We ran one-shot HSE06 on r2SCAN+rVV10 orbitals and geometries on a free-standing (101) slab of polar orthorhombic (Pca21) ZrO$_2$ with 8 cation layers (polar axis c, with 1 H2O taken up on each face per 37 Å² cell) (remark: the same calculation in r2SCAN+rVV10 missed its lab check; includes the effect of the field from its faces' net charge; it may have no barrier to the lower form; only metastable) and found that its energy change from the bare film (per H2O taken up, negative if favorable) is -1.828 eV. We ran PBEsol on r2SCAN+rVV10 geometries on a free-standing (011) film of 8 cation layers cut from polar orthorhombic (Pca21) HfO2 (polar axis c, with 2 × (O replaced by 2 F) on each face per 37 Å² cell) (remark: not checked against measurements; includes the effect of the field from its faces' net charge; rough, as the bare film leaves this phase) and found that its energy change from the bare film (per O replaced by 2 F, taking up HF and giving off H2O, negative if favorable) is -1.787 eV. When a free-standing (111) slab of polar orthorhombic (Pca21) Hf$_{0.5}$Zr$_{0.5}$O$_2$ with 5 cation layers (polar axis c, Hf and Zr in alternate planes, with 4 H2O taken up on each face per 45 Å² cell) is calculated with PBEsol on r2SCAN+rVV10 geometries (remark: the same calculation in r2SCAN+rVV10 missed its lab check; includes the effect of the field from its faces' net charge), the energy change from the bare film (per H2O taken up, negative if favorable) is -1.154 eV.